DFT results

Compound & Symmetry & System & Functional & Computed band gap [eV] \\
\hline
(110)-oriented NiRuY2 surface & Fm-3m & 4.7-Å-thick slab & HSE06 & 0.00 \\
Al4AsInPSb3 & Cm & - & r²SCAN & 1.09 \\
Al4AsGaSb4 & R3m & - & HISS & 0.63 \\
(110)-oriented HfO6V2 surface & C2/m & 12.9-Å-thick slab & r2SCAN+D3(BJ) & 0.83 \\
(110)-oriented NbPt5V4 surface & P4/mmm & 7.6-Å-thick slab & HSE06 & 0.00 \\
Al3CuNiPdZr3 & P-6 & - & HISS+SOC & 0.00 \\
AlGa2Nb4O16Sc & P1 & - & LDA & 3.00 \\
Nb2Co2SiGe & P-4m2 & - & revTPSS & 1.00 \\
(001)-oriented FeO5Ti2 surface & Cmcm & 10.0-Å-thick slab & HISS & 3.17 \\
Nb4RhTa3 & - & slab model of the (110) surface, thickness ≈ 9 Å, Mo substituted for the outermost Nb & GGA-PBEsol & 0.00 \\
(100)-oriented CoCu2O2S2Sr2 surface & I4/mmm & 5.7-Å-thick slab & GGA-PBEsol & 0.00 \\
GeSe3Ti & R-3 & two-dimensional (2D) nanosheet, layer number N = 1 & LDA & 0.00 \\